Mo substituting for Ti at the (113) twin boundary in C54 TiSi2, one solute atom per 0.72 nm², with a the shortest axis and c the longest by RPBE (remark: not checked against measurements) => E$_{seg}$ at the most stable segregation site, relative to a substitutional site in bulk TiSi$_2$ (negative if bound) -0.05 eV